Sc₂TiSnN in P4/mmm by SevenNet-l3i5 (machine-learned potential) -> shear modulus (Hill average) 62.84 GPa, Young's modulus (Hill average) 157.4 GPa, elastic constant C11 206.2 GPa, elastic constant C12 40.62 GPa, elastic constant C13 56.43 GPa, elastic constant C33 238.8 GPa
MgPb2I6 in C2/m by MACE-MPA-0+D3(BJ) (machine-learned potential) -> shear modulus (Hill average) 6.00 GPa, Young's modulus (Hill average) 15.82 GPa, Poisson's ratio (Hill average) 0.318
Ba₂Sr₂Se₃Te in I4/mmm by vdW-DF-C09 -> shear modulus (Hill average) 25.20 GPa, Young's modulus (Hill average) 63.15 GPa, elastic constant C11 102.2 GPa, elastic constant C12 10.09 GPa, elastic constant C13 12.79 GPa, elastic constant C33 107.7 GPa
Rb₂ThAg₂Se₄ in C2/m by SevenNet-l3i5 (machine-learned potential) -> shear modulus (Hill average) 11.82 GPa, Young's modulus (Hill average) 30.68 GPa, Poisson's ratio (Hill average) 0.297
SrNb2O6 in Pbam by SevenNet-0 (machine-learned potential) -> shear modulus (Hill average) 45.46 GPa, Young's modulus (Hill average) 117.8 GPa, highest zone-centre vibration of the computed cell 855.1 cm⁻¹, Poisson's ratio (Hill average) 0.295, longitudinal speed of sound in a polycrystal 5.664 km/s, transverse speed of sound in a polycrystal 3.055 km/s
Y₂SnN in P6₃/mmc by PET-OMat-S (machine-learned potential) -> shear modulus (Hill average) 58.47 GPa, Young's modulus (Hill average) 144.3 GPa, elastic constant C11 170.0 GPa, elastic constant C12 45.17 GPa, elastic constant C13 53.03 GPa, elastic constant C33 170.2 GPa
Pd₂CuAl₃ in P3̄m1 by PET-OMat-S (machine-learned potential) -> shear modulus (Hill average) 37.32 GPa, Young's modulus (Hill average) 102.7 GPa, elastic constant C11 218.6 GPa, elastic constant C12 107.9 GPa, elastic constant C13 87.48 GPa, elastic constant C33 243.7 GPa
BeZn₃SeTe₃ in Cm by PET-OMAD-S (machine-learned potential) -> shear modulus (Hill average) 26.54 GPa, Young's modulus (Hill average) 68.38 GPa, Poisson's ratio (Hill average) 0.288, longitudinal speed of sound in a polycrystal 4.019 km/s, transverse speed of sound in a polycrystal 2.192 km/s, elastic Debye temperature 248.7 K
Y₆Rh₄Zn₅Au in Amm2 by PET-OMAD-S (machine-learned potential) -> shear modulus (Hill average) 34.23 GPa, Young's modulus (Hill average) 90.87 GPa, highest zone-centre vibration of the computed cell 210.9 cm⁻¹, energy of mixing from Y3Rh2Au3 and Y3Rh2Zn3 in the P-62m structure -6.289 meV/atom, Poisson's ratio (Hill average) 0.328, longitudinal speed of sound in a polycrystal 4.159 km/s
Ti₃NbCo₄Si₄ in Pm by MACE-MPA-0 (machine-learned potential) -> shear modulus (Hill average) 54.38 GPa, Young's modulus (Hill average) 144.7 GPa, highest zone-centre vibration of the computed cell 326.9 cm⁻¹, energy of mixing from NbCoSi and TiCoSi in the R-3m structure 11.29 meV/atom, Poisson's ratio (Hill average) 0.331, longitudinal speed of sound in a polycrystal 6.216 km/s
W₅MoNi₂ in P4̄m2 by PET-OMat-S (machine-learned potential) -> shear modulus (Hill average) 107.5 GPa, Young's modulus (Hill average) 284.5 GPa, elastic constant C11 520.0 GPa, elastic constant C12 136.6 GPa, elastic constant C13 149.6 GPa, elastic constant C33 502.6 GPa
Zr3NiLiCuAl3 in P-62c by MACE-MPA-0 (machine-learned potential) -> shear modulus (Hill average) 50.46 GPa, Young's modulus (Hill average) 131.2 GPa, highest zone-centre vibration of the computed cell 424.7 cm⁻¹, energy of mixing from Zr3NiCu2Al3 and Zr3NiLi2Al3 in the P-62m structure 5.230 meV/atom, Poisson's ratio (Hill average) 0.300, longitudinal speed of sound in a polycrystal 5.725 km/s